Calculated properties

| Crystal | System | Theory | Remark | Result |
|---|---|---|---|---|
| Tl (0001) on top of MgO (110) | - | r2SCAN+rVV10 with HSE06 band edges | - | barrier height ΦBn 3.04 eV |
| Ni2Si/BAs (110) metal-semiconductor junction | - | r2SCAN with HSE06 band edges | this method failed a lab check: a barrier's change between two contacts on one III–V crystal; this method failed a lab check: a barrier's change between two nitrides or other such compounds on Si or Ge | barrier height ΦBn 1.35 eV; barrier height ΦBp 0.41 eV |
| LaMg3 (110) (Fm-3m) on a Lu2O3 (110) (Ia-3) substrate | - | r2SCAN+rVV10 with HSE06 band edges | this method failed a lab check: a barrier's change between two metals on one substrate | barrier height ΦBn 1.35 eV; barrier height ΦBp 4.36 eV |
| P63/mmc Ti2GaN(0001) on I-42m Zr3GeO8(101) | - | r2SCAN+rVV10 with HSE06 band edges | this method failed a lab check: a barrier's change between two metals on one substrate | barrier height ΦBn 0.90 eV; barrier height ΦBp 4.82 eV |
| Pm-3m TbMg(100) on Pnnm FeAs2(101) | - | r2SCAN+rVV10 with HSE06 band edges | this method failed a lab check: a barrier's change between two metals on one substrate; 4f levels left out | barrier height ΦBn 0.86 eV; barrier height ΦBp 0.47 eV |
| TiAl (101) on top of Li2O (111) | - | r2SCAN+rVV10 with HSE06 band edges | - | barrier height ΦBn 4.85 eV |
| P63/mmc Zr(10-11) on Pnma LaLuO3(100) | - | r2SCAN+rVV10 with HSE06 band edges | this method failed a lab check: a barrier's change between two metals on one substrate | barrier height ΦBn 1.95 eV; barrier height ΦBp 4.61 eV |
| Yb3Si5/Ge (100) metal-semiconductor junction | - | r2SCAN with HSE06 band edges | - | barrier height ΦBn 0.25 eV; barrier height ΦBp 0.40 eV |
| FeGe/Si (111) metal-semiconductor junction | - | r2SCAN with HSE06 band edges | - | barrier height ΦBn 0.46 eV; barrier height ΦBp 0.66 eV |
| ZrGa2/4H-SiC (0001) metal-semiconductor junction | - | r2SCAN with HSE06 band edges | this method failed its lab check | barrier height ΦBn 1.11 eV; barrier height ΦBp 2.03 eV |
| indium replacing silicon at the interface between TiSi(111) and Si(001) | incorporated dose: 1.12x10^14 at/cm2 | r²SCAN | a nearly equal site gives another shift; an idealized interface; this method failed its lab check | n-type Schottky barrier height 0.53 eV; ΦBp 0.25 eV |
| Ta (110) (Im-3m) on a CsCuO (110) (Cmcm) substrate | - | r2SCAN+rVV10 with HSE06 band edges | this method failed a lab check: a barrier's change between two metals on one substrate | barrier height ΦBn 1.56 eV; barrier height ΦBp 0.62 eV |